Computed values

PtAl3 (space group Pnma), (100) surface, 10.2 Å film / HSE12s / theoretical electronic band gap: 0.0 eV
orthorhombic BaBr₃Rb (space group Pmmn, no. 59), calcium dopant on a rubidium site, sublattice concentration 1/6 / GGA-PBEsol / M_tot per cell: 1 Bohr magnetons / largest atomic spin magnetic moment: 0.067 Bohr magnetons
rutile GeO₂, gold dopant on a germanium site, sublattice concentration 1/8 / r²SCAN / cell length a: 4.501 Å / c: 2.889 Å / average distance from the impurity site to the 6 nearest atoms: 2.023 Å / atomic volume change ΔΩ/Ω0: 4.827 %
triclinic Sc₂Te₃ (space group P-1, no. 2), neutral missing tellurium atom (site 1 of 6), supercell of 40 atoms, under scandium-rich conditions / r2SCAN+D3(BJ) / formation enthalpy: 1.3 eV
orthorhombic CsGaP (space group Immm, no. 71), silicon dopant on a phosphorus site, sublattice concentration 1/10 / DFT-LDA (remark: doubtful: it includes the strain energy of another functional's geometry) / substitution energy: 1.6 eV
tetragonal BCoMg(101) surface (space group P4/nmm, no. 129), thickness t = 11.9 Å / MS0 / workfunction: 4.7 eV
monoclinic Al₆NbNi₃Ta₂ (space group Cm, no. 8), neutral missing tantalum atom (next to 7 Al, 5 Ni and 2 Ta), 36-site supercell / r2SCAN+SOC / N(E) within ~0.4 eV of EF: 0.598 states/eV per atom
monoclinic FH₄Na₅(100) surface (space group C2/m, no. 12), thickness t = 9.7 Å / HISS / ionization potential (IP): 4.8 eV
VPd2 (space group Immm), (100) surface, 12.1 Å film / GGA-PBEsol / N(E) within ~0.2 eV of EF: 0.954 states/eV per atom
Cd2In2O5 (space group R3m), (11-20) surface, 5.3 Å film / MACE-MPA-0 (machine-learned potential) / surface formation energy: 0.8 J/m^2
Ni5In (space group Cmmm) / GGA-PBEsol (remark: without LO-TO splitting) / ω_max(Γ): 270 cm⁻¹
KLi2Sb (space group Pmmn), (100) surface, 14.2 Å film / HSE / ionization potential (IP): 4.1 eV
cubic Cu₄PtTi (space group F-43m, no. 216), scandium dopant on a titanium site, sublattice concentration 1/4 / DFT-LDA / N(E) within ~0.4 eV of EF: 0.504 states/eV per atom
monoclinic PdSe₃Sn (space group P2₁/m, no. 11), two-dimensional structure, 1 monolayer / HSE06+D3(BJ) / theoretical electronic band gap: 0.0 eV
rhombohedral Ir₂RhSc₄(0001) surface (space group R-3m, no. 166), thickness t = 21.9 Å / OFR2 / N(E) within ~0.2 eV of EF: 0.571 states/eV per atom
Ti5Cu (space group Cmmm), (100) surface, 4.0 Å film / GGA-PBEsol / N(E) within ~0.2 eV of EF: 1.518 states/eV per atom
Sn2Te5 (space group C2/m), (100) surface, 5.8 Å film / SevenNet-l3i5 (machine-learned potential) / surface formation energy: 0.1 J/m^2
orthorhombic Mg₂ScSn₃(010) surface (space group Cmmm, no. 65), thickness t = 7.1 Å / r2SCAN+D3(BJ)-ATM / N(E) within ~0.2 eV of EF: 0.368 states/eV per atom
monoclinic NaS₃Tl (space group Cm, no. 8) / DSH / theoretical max. energy gap near EF: 2.369 eV / theoretical occupied-unoccupied gap: 2.369 eV
cubic NbW₄Zr (space group F-43m, no. 216) / OFR2 / N(E) within ~0.4 eV of EF: 0.587 states/eV per atom
monoclinic HfSSe₉Sn₄ (space group Cm, no. 8) / HSE06+D3 / theoretical lowest direct bandgap: 1.444 eV
tetragonal AgAsLi₂S₄ (space group I-42m, no. 121) / GGA-PBEsol / electron effective mass m*: 0.49 m₀
YFe6Ga6 (space group Immm), neutral Fe vacancy (site 2 of 2), 26-atom cell, from the pure elements / GGA-PBEsol / formation enthalpy: 1.9 eV
tetragonal Bi₂OSr₄ (space group I4mm, no. 107) / r²SCAN / V/N: 32 Å³ per atom